Simulation summary

HSE06 run on monoclinic PbCd3SeS3 in Cm (remark: doubtful: it includes the strain energy of another functional's geometry) finished: energy of mixing from PbCd3Se4 and PbCd3S4 in the I-42m structure = -0.725 meV/atom